Computed values

* Ti_Ni defect at the Σ9 (221)[1$\bar{1}$0] symmetric tilt GB in CsCl-type NiAl, number of solute atoms per unit GB area = 4.06 nm⁻²: LAK + Landauer transport (remark: the same calculation in r2SCAN missed its lab check on pure metals' clean boundaries; a lower structure may exist; may not be converged) specific resistance added to the clean boundary's 0.090 fΩ m², specific resistance 1.27 fΩ m², mean electron reflection probability 57.3 %, Landauer conductance per area 0.4522 ×10¹⁵ S/m²
* Si0.5Ge0.5(100)-(2×1), with one H on each dimer atom, then modified (added O: 1.6 per nm²), recoil ejection of SiO2 from the surface, kick along the outward normal to the group SiO2 as a whole with ligands that it shared with its neighbours, which has 1 Si-Si, 1 Si-Ge and 2 O-Si bonds to the surface and whose Si lies 2.70 Å below the highest atom, 1.22 nm² cell at 0 K, one trajectory after a recoil of 13.35 eV, the departing fragment being the kicked atoms with any ligands that hung on them, less any that have broken away: r2SCAN molecular dynamics kinetic energy of the departing fragment along the normal (at 102.41 fs) 1.36 eV, kinetic energy of the departing fragment along the normal (at 127.91 fs) 0.90 eV, kinetic energy of the departing fragment along the normal (at 160.91 fs) 0.35 eV, kinetic energy of the departing fragment along the normal (at 220.91 fs) 0.51 eV, kinetic energy of the departing fragment along the normal (at 222.41 fs) 0.51 eV, kinetic energy of the departing fragment along the normal (at 223.91 fs) 0.51 eV
* anatase (titania), Mn-on-Ti substitution (MnTi), charge -1, spin 2, about D2d symmetry, nucleus: Ti with 6 O at 1.92 to 2.02 Å, 3.02 Å from the atom with the most spin, mean of 4 alike: DD-PBE0 on HSE06 geometries (remark: hardly checked against measurements for such a metal) isotropic ⁴⁷Ti hyperfine coupling a -0.76 MHz, axial ⁴⁷Ti hyperfine coupling b (A∥ = a + 2b) -0.21 MHz
* ordered Hf$_{0.5}$Zr$_{0.5}$O$_{2}$ (Pc), H-C pair (H$_\text{i}$–C$_\text{O}$), at an O site coordinated by 1 Hf and 2 Zr (mean distance 2.11 Å), magnetic moment 0 μB in charge state +3 and 1 μB in charge state +2, metastable configuration in charge state +2: DD-r2SCAN (remark: it has rearranged away from the named sites; one charge is never the lowest (negative U); the carrier changes its orbital on the way; such barriers missed their lab check, and real ones can be far lower) Marcus capture barrier (electron capture at charge +3) 0.02 eV
* GaN (P63mc) with Hf on 6.25% of the Ga sites (2.7×10²¹ cm⁻³), periodic array of neutral dopants, at the undoped r2SCAN lattice, no spin-orbit coupling: r2SCAN (remark: not checked against measurements) dopant scattering potential for electrons (rms matrix element times cell volume, between states 0.61 Å⁻¹ apart and 1.21 eV from the band edge) 27 eV Å³
* amorphous In-Ga oxide (In:Ga = 2:1), Ga atom (bonded to 5 O; 2.41 Å from the defect) at interstitial H (charge +1; as a hydroxyl; nearest metals Ga at 2.4 Å, Ga at 2.4 Å, Ga at 2.4 Å, In at 2.8 Å and In at 2.9 Å): HSE06 on r2SCAN geometries (remark: such values missed their lab check; a learned potential made the glass; the sign means little, as η is near 1) quadrupole coupling C_Q of ⁷¹Ga -11.3 MHz
* adsorbate-free Rh(111) surface, ordered monolayer of the phosphonic acid C4H11O3P (R-PO(OH)2 → RPO3H* + ½ H2, R = butyl), 4.6 molecules per square nanometre, with 2 in the computational cell: rev-vdW-DF2 (remark: this kind of calculation missed its lab check; such tilts were far too large) mean tilt of the tails from the surface normal 34.5 degrees
* InP (F-43m), P vacancy at the P core of the 90° Shockley partial, Burgers vector 1/6⟨112⟩, line along ⟨110⟩, glide plane (111), core structure: glide set, with the double-period reconstruction, one defect per 16.7 Å of line: HSE06 on r2SCAN geometries (remark: not checked against measurements; includes the potential of a charged line, which depends on the cell; a neighbour fills the vacancy at the core or in the bulk) transition level above the bulk valence band (-1/-2, at the core) 1.28 eV
* 4H-carborundum, O-Sc pair (O$_\text{i}$–Sc$_\text{Si}$), ground-state configuration in each charge state: HSE06 (remark: not checked against measurements) relaxation volume (charge -1, Fermi level at the valence band top) 19.0 Å³, relaxation volume (charge -1, Fermi level at the conduction band bottom) 18.6 Å³, slope of the formation energy with tensile biaxial strain in the (001) plane (charge -1, Fermi level at the valence band top) -645 meV/%, slope of the formation energy with tensile strain under uniaxial stress along [100] (charge -1, Fermi level at the valence band top, minimum over orientations) -317 meV/%, slope of the formation energy with tensile strain under uniaxial stress along [100] (charge -1, Fermi level at the valence band top, maximum over orientations) -133 meV/%
* amorphous In-Zn-O with In:Zn = 1:3, Zn atom (bonded to 4 O; 3.51 Å from the defect) at an O vacancy (charge +2; the missing O was bonded to 4 Zn; nearest metals Zn at 2.2 Å, Zn at 2.4 Å, Zn at 2.5 Å, Zn at 2.8 Å and Zn at 3.5 Å): r2SCAN (remark: not checked against measurements; a learned potential made the glass; without the cell's charged background, about 0.2 eV higher per unit of positive charge; with the core hole its sign may differ) initial-state Zn 1s binding-energy shift (relative to its element's mean in the defect-free film) 0.18 eV, initial-state Zn 1s binding-energy shift (relative to the same atom without the defect) 0.31 eV
* chlorine-terminated m-HfO$_{2}$($\bar{1}$11) with a Cl surface density of 9.2 nm⁻², reaction Hf(CF3COO)2* + 2 Cl* → Hf vacancy + HfCl2(CF3COO)2(g) at a top Hf atom (originally bonded to 4 O and 3 Cl), 1.31 nm^2 surface supercell: HSE06-D3(BJ)//r2SCAN+rVV10 (remark: not checked against measurements; includes the strain of a crowded layer; may include a rearrangement of the surface) desorption energy of the etch product 3.01 eV
* the reaction CO2* → CO* + O* on Si-terminated tetragonal MoSi2(112) precovered with 9.7 CO per nm², 1.24 nm² cell: optB88-vdW//rev-vdW-DF2 (remark: the same calculation in rev-vdW-DF2 missed its lab check on clean surfaces' barriers; the layer has a lower arrangement that the search missed; the surface itself rearranges; the layer rearranges into a higher form than its reference, and a lower one may exist; may include a further rebuilding of the surface; the top lies below the separated reactants or products) energy of the transition state relative to the gas-phase reactant -0.17 eV, energy of the transition state less that on the clean surface, both relative to the gas 0.07 eV
* NaCl-type Zn$_{0.67}$Mg$_{0.33}$O with Zr on 2.08% of cation sites, compensated by 2.08% cation-site vacancies, fully relaxed, single Zn$_{30}$Mg$_{16}$ZrO$_{48}$ SQS: HSE06 on r2SCAN+rVV10 geometries (remark: the same calculation in r2SCAN+rVV10 missed its lab check) energy relative to the wurtzite phase 79.1 meV per formula unit
* cubic ordered ZnSe$_{0.25}$S$_{0.75}$ (P$\bar{4}$3m), Sb-on-Zn substitution (SbZn), ordered alloy: HSE06 emission width at 300 K (hole capture at charge 0) 0.41 eV
* surface reaction SiH$_{2}$CH$_{3}$(a) → CH$_{3}$(a) + SiH$_{2}$(a) on ZrSi$_{2}$(021) terminated by Si (cell with c < a < b): RPBE//rev-vdW-DF2 (remark: the barrier may be too low, as DFT didn't follow the whole path; a much lower path may exist) activation barrier from the adsorbed reactant 1.88 eV
* reaction OH* → H* + O* on Si-terminated Mo$_{3}$Si(110) precovered with 11.8 O per nm², cell cross-section 1.35 nm^2: harmonic transition-state theory on r2SCAN+rVV10//rev-vdW-DF2 (remark: the same calculation in rev-vdW-DF2 missed its lab check on clean surfaces' barriers; the surface itself rearranges; the layer has a lower arrangement that the search missed; the layer rearranges into a higher form than its reference, and a lower one may exist) log10 of the forward rate constant in s⁻¹ (200 °C) -0.3, log10 of the forward rate constant in s⁻¹ (300 °C) 1.9, log10 of the forward rate constant in s⁻¹ (400 °C) 3.5
* gas-phase reaction AlMeF2 → AlMeF + F: a collision-limit estimate on CCSD(T)//PBE0-D3(BJ) (remark: not checked against measurements) log10 of an upper bound on the high-pressure rate constant in s⁻¹ (200 °C) -56.1, log10 of an upper bound on the high-pressure rate constant in s⁻¹ (300 °C) -43.3, log10 of an upper bound on the high-pressure rate constant in s⁻¹ (400 °C) -34.4
* bare C54-TiSi2(001), surface Si atom (bonded to Si and 4 Ti, and to W of the adsorbate; 0.1 Å below the adsorbate-free surface's top heavy atom) beside reacted WCl5 (split into Cl4W (on Si and Ti) and Cl (on Ti)), coverage 0.64 per nm²: r2SCAN ΔSCF on r2SCAN+rVV10 geometries (remark: its lab check passed, but had no case like this; the thin slab distorts; the surface is metastable, as it has a lower form; other products may be lower) core-level Si 2p3/2 binding energy (from the Fermi level, calibrated to one measured line) 99.26 eV, core-level Si 2p3/2 binding-energy shift (relative to the substrate's own line) 0.29 eV, initial-state part of the Si 2p3/2 shift (relative to the substrate's own line) 0.26 eV, final-state (screening) part of the Si 2p3/2 shift (relative to the substrate's own line) 0.03 eV
* amorphous Ga-Zn oxide (Ga:Zn = 5:1), O atom (bonded to 3 Ga; 3.58 Å from the defect) at interstitial H (charge +1; as a hydroxyl; nearest metals Ga at 2.5 Å, Ga at 2.6 Å, Ga at 2.6 Å, Ga at 2.7 Å and Ga at 3.3 Å): HSE06 on r2SCAN geometries (remark: such values missed their lab check; a learned potential made the glass; includes a lasting rearrangement of the glass) quadrupole coupling C_Q of ¹⁷O 5.18 MHz
* atomic I adsorbed on Pt(111): RPBE//rev-vdW-DF2 (remark: the same calculation in rev-vdW-DF2 missed its lab check) adsorption energy (negative if bound) -2.19 eV, formation energy (against HI(g) and H2(g)) -1.15 eV
* amorphous In-Ga oxide (In:Ga = 1:5), Ga atom (neighbours O at 1.85, 1.86 and 1.97 Å; H at 1.52 Å; nearest metal Ga at 2.99 Å; 1.52 Å from the defect) at interstitial H (charge -1; as H on metal; nearest metals Ga at 1.5 Å, Ga at 2.6 Å, Ga at 2.7 Å, In at 2.8 Å and Ga at 3.1 Å): r2SCAN (remark: not checked against measurements; a learned potential made the glass; usually not the lowest form at this charge; includes a lasting rearrangement of the glass; without the cell's charged background, about 0.2 eV higher per unit of positive charge; with the core hole its sign may differ) initial-state Ga 1s binding-energy shift (relative to its element's mean in the defect-free film) -0.20 eV, initial-state Ga 1s binding-energy shift (relative to the same atom without the defect) -0.34 eV
* reaction SiH3N(CH3)2* → N(CH3)2* + SiH3* on Ni-terminated δ-Ni2Si(100) (axes b < a < c) precovered with 5.7 CO per nm², cell cross-section 1.05 nm^2: RPBE//rev-vdW-DF2 (remark: the layer rearranges into a higher form than its reference, and a lower one may exist; an adsorbed state may be short-lived; it may split as it lands; only an estimate, as no saddle converged) activation barrier from the adsorbed reactant 1.54 eV
* diamond(111), with one H on each top C atom, after replacing 13.7 H per nm² by F, 0.88 nm^2 surface supercell: rev-vdW-DF2//r2SCAN+rVV10 (remark: r2SCAN+rVV10 missed its lab check on level shifts) shift of the vacuum level from the unmodified surface (against the potential deep in the slab) 3.57 eV
* hexagonal Ti$_{2}$AlC (P6$_{3}$/mmc), vacancy-assisted Hf migration, substitutional on the Al site, paired with V_Al: r2SCAN (remark: not checked against measurements) solute-vacancy binding energy (positive if they attract) 0.01 eV
* zinc blende gallium(III) arsenide (F$\bar{4}$3m), vacancy-Si pair (VGa–SiGa), charge 0, spin 1, about C1 symmetry, nucleus: As with 3 Ga at 2.43 to 2.46 Å, 3.66 Å from the atom with the most spin: HSE06 (remark: the ground state is unsure; rough, as it's sensitive to the k-mesh) quadrupole coupling eQVzz/h of ⁷⁵As -33.2 MHz, field-gradient asymmetry η 0.32
* gas-phase dissociative ionization e⁻ + SnCl(NMe2) → SnCl + NMe2⁺ (rearranged) + 2 e⁻: ωB97M-V//ωB97X-D3(BJ) (remark: not checked against measurements) thermochemical threshold energy at 0 K 8.48 eV
* orthorhombic Cu$_{3}$Al (Pmmn), free-standing (010) slab, 1.16 nm thick,, with a the shorter of a and b, 9 atomic layers, both terminations Al/Cu, 300 K, current flowing along [001]: PBEsol on rescaled r2SCAN geometries (remark: not checked against measurements) ballistic conductance per width (Fermi level shifted by -0.2 eV) 13.8 G₀/nm, ballistic conductance per width (Fermi level shifted by -0.1 eV) 14.0 G₀/nm, ballistic conductance per width (Fermi level shifted by +0.1 eV) 11.0 G₀/nm, ballistic conductance per width (Fermi level shifted by +0.2 eV) 12.1 G₀/nm
* α-cristobalite SiO$_{2}$(101) surface with a single-silanol density of 4.9 nm⁻², reaction Hf-O-H* + ZrCl4 → Hf-O-ZrCl3* + HCl (next cycle's ligand exchange; following O-H* + HfCl4 → O-HfCl3* + HCl and then O-HfCl3* + H2O → O-HfCl2(OH)* + HCl and then O-HfCl2(OH)* + H2O → O-HfCl(OH)2* + HCl and then O-HfCl(OH)2* + H2O → O-Hf(OH)3* + HCl; the grafted Hf is bonded to one O and one OH of the surface), periodic surface cell, 1.63 nm²: r2SCAN+rVV10 (remark: this method missed its lab check on barriers; a lower path may exist) activation barrier (from the adsorbed state) 1.21 eV, overall barrier (largest rise from any state to a later one, desorption included) 1.47 eV
* bare (0001) surface of α-Al$_{2}$O$_{3}$, etch step SF6(g) → 3 F (each on 1 Al) + SF3 (near the surface, with no covalent bond to it), where the SF3 is held as a cation (SF6 breaking its S-F bond), 1.37 nm^2 surface supercell: r2SCAN+rVV10 (remark: not checked against measurements; a spin crossing wasn't calculated; the saddle may be that of another motion) activation barrier (from the adsorbed state) 0.96 eV, transition-state energy (relative to the separated reactants) 0.50 eV, reverse barrier 3.12 eV, overall barrier (largest rise from any state to a later one) 0.96 eV
* diffusion of the interstitial O along the Σ3 (112)[1-10] symmetric tilt grain boundary in CsCl-type RuAl: r2SCAN (remark: not checked against measurements) migration barrier (along [1-10]) 1.39 eV, migration barrier (along [11-1]) 1.99 eV, migration barrier in the easiest direction minus the bulk's -0.21 eV, migration barrier in the easiest direction minus the bulk's, plus the segregation energy -0.81 eV
* (110) surface of silicon with one H atop every top-layer Si atom, etch step (*Si)(*SiH)2SiBr + Br(g) → (*SiH)2SiBr2 + *Si• (Br• breaking the Si-Si back bond), 1.25 nm^2 surface supercell: HSE06-D3(BJ)//r2SCAN+rVV10 (remark: this method missed its lab check on barriers; a barrierless path may exist; a lower path may exist; semilocal DFT tends to lower or remove radicals' barriers; the etchant has already bound at the start; the saddle may be that of another motion) activation barrier (from an intermediate) 0.43 eV
* amorphous In-Ga-O with In:Ga = 1:2, O atom (neighbours Ga at 1.82 Å (which has 4 O), Ga at 1.83 Å (4 O), In at 2.32 Å (5 O); 3.37 Å from the defect) at an O vacancy holding one H (charge +1; as H on metal; the missing O was bonded to 1 In and 2 Ga; nearest metals Ga at 1.9 Å, In at 2.2 Å, Ga at 2.3 Å, Ga at 3.1 Å and Ga at 3.7 Å): LAK on r2SCAN geometries (remark: such values missed their lab check; a learned potential made the glass) quadrupole coupling C_Q of ¹⁷O 4.50 MHz, field-gradient asymmetry η 0.42